tetragonal NaBTiO4 [I-4], (100) face, 4.9 Å film; hybrid DFT (HSE06); EA 0.96 eV
monoclinic CdHgZnSe3 [Cm], (010) face, 10.5 Å film; SCAN+rVV10; EA 4.53 eV
monoclinic Ba4SbI5 [C2/m], (010) face, 10.1 Å film; DFT (r2SCAN); EA 2.26 eV
Sn4GeTe5 [R-3m], (11-20) surface, 8.8 Å film; HISS; EA 3.89 eV
monoclinic TaMo3ReS10 [Cm], 2D sheet, 2 layers; HSE06+D3(BJ) (remark: doubtful); EA 4.69 eV
tetragonal Li2AgAsS4 [I-42m], (100) face, 5.5 Å film; DFT (r2SCAN); EA 3.84 eV
tetragonal Hg2SSe [I-42d], (110) face, 10.6 Å film; HISS; EA 4.77 eV
monoclinic Zr2Sn2S7Se [Pm], 2D sheet, 2 layers; r2SCAN+D3(BJ) (remark: doubtful); EA 6.23 eV
monoclinic SrLaAgSe3 [P21/m], (100) face, 7.6 Å film; hybrid DFT (HSE06); EA 3.30 eV
Ba2CdB2O6, (100)-cut slab, about 8 Å thick, with Ca for the outermost Ba; PBEsol+SOC; EA 2.89 eV
orthorhombic HgZn2O3 [Fdd2], (010) face, 5.1 Å film; r2SCAN+SOC; EA 3.87 eV
orthorhombic Cd2Zn3S2Se3 [Imm2], (100) face, 4.0 Å film; DFT (PBEsol); EA 3.57 eV
orthorhombic NaO [Immm], (100) face, 12.5 Å film; rev-vdW-DF2; EA 1.93 eV
rhombohedral MgCdTe2 [R3m], (11-20) face, 9.2 Å film; HSE12; EA 3.27 eV
orthorhombic Ag2AsSe3 [Imm2], (100) face, 9.1 Å film; DFT (PBEsol); EA 4.77 eV
trigonal Zr2TiSe6 [P-31m], 2D sheet, 1 layer; DFT (r2SCAN); EA 5.29 eV
orthorhombic Sn4OF6 [P212121], (001) face, 8.0 Å film; DFT (PBEsol); EA 2.20 eV
orthorhombic Si2GeSn [Fmm2], (010) face, 9.7 Å film, hydrogen-capped; DFT (PBEsol); EA 3.83 eV
LiSnBr3, neutral Sn vacancy in a sheet, 20-atom cell; DFT (r2SCAN) (remark: doubtful); EA 5.12 eV
Ag2TlAsS4 [I222], (001) surface, 12.1 Å film; DFT (PBEsol); EA 4.39 eV
monoclinic AlNbO4 [P2/c], (001) face, 7.3 Å film; DFT (r2SCAN); EA 3.80 eV
hexagonal KZnSb [P-6m2], (11-20) face, 4.5 Å film; r2SCAN+SOC; EA 2.23 eV
rhombohedral KBiSTe [R3m], (11-20) face, 8.6 Å film; SG4; EA 2.59 eV
trigonal In2Ga2P3As [P3m1], (11-20) face, 4.0 Å film; hybrid DFT (HSE06); EA 3.44 eV
monoclinic Gd2Si2O7 [P21/c], (010) face, 16.5 Å film; DFT (PBEsol); EA 3.34 eV
ZrSn3S7Se [Pm], sheet, 2 layers; r2SCAN+D3(BJ); EA 5.82 eV
SnPtS2Se2, 2D sheet; DFT (r2SCAN) (remark: doubtful); EA 4.61 eV
NaIO3 [Pnma], (100) surface, 9.6 Å film; r2SCAN+rVV10; EA 3.26 eV
α-NaSbS2, (001) face, 14.2 Å film; PBEsol+D3; EA 3.90 eV
monoclinic LaY2ScO6 [Cm], (010) face, 5.6 Å film; DFT (r2SCAN); EA 1.17 eV
tetragonal K2MnCl4Br2 [I4/mmm], (101) face, 17.0 Å film; r2SCAN+rVV10; EA 5.73 eV
monoclinic CaMnF6 [C2/m], (010) face, 8.6 Å film; DFT (PBEsol); EA 6.43 eV